Computed values

Compound	Symmetry	Case	Theory	Remark	Result
HgMg2SeTe3Zn	Pm, no. 6	-	vdW-DF-C09	doubtful: it includes the strain energy of another functional's geometry	energy per atom referenced to the Pmm2 atomic arrangement -20.43 meV atom⁻¹
Al5N2Sb3	Cm, no. 8	in the unit cell of Ga5N2Sb3	r2SCAN meta-GGA	-	average nearest-neighbor distance 2.224 angstrom; average distance from the Al site to its first coordination shell 2.251 angstrom